Within r²SCAN+rVV10, VSb₃Se₈ (R-3m) (T/K = 600) is found to have a median speed (heat carriers along the worst direction) of 1.2 km/s and a median lifetime (heat carriers along the worst direction) of 32 ps.
Within r²SCAN+rVV10, RbNaS (P4/nmm) is found to have a formation energy of -1.30 eV per atom.
CuInGeS₄ (I-4) was studied in DFT-r2SCAN, where its mean on site force constant (Cu) equals 61 N/m, its mean on site force constant (In) equals 154 N/m, its mean on site force constant (Ge) equals 251 N/m and its mean on site force constant (S) equals 146 N/m.
nickel(II) dicyanamide (P4₂/mnm) was studied in DFT-r2SCAN, where its mean phonon frequency (Ni) equals 209 cm-1, its mean phonon frequency (C) equals 844 cm-1 and its mean phonon frequency (N) equals 614 cm-1.
Within r²SCAN+U+rVV10, ferric oxychloride (Pmmn) is found to have a magnetic moment of 0.00 μB per atom.
Ga2VO4 (Imma) (at 300 K) was studied in r²SCAN+U, where its lattice thermal conductivity (a) equals 23 W/(m K), its lattice thermal conductivity (b) equals 23 W/(m K) and its lattice thermal conductivity (c) equals 26 W/(m K).
alpha-Gd₂NCl₃ was studied in DFT-r2SCAN, where its rms displacement along one axis at 298 K (Gd) equals 0.085 Å, its rms displacement along one axis at 298 K (N) equals 0.087 Å and its rms displacement along one axis at 298 K (Cl) equals 0.131 Å.
Within r²SCAN+U and HSE06, La₂Mo₂O₇ (I4₁/a) is found to have a static dielectric constant of 24.4.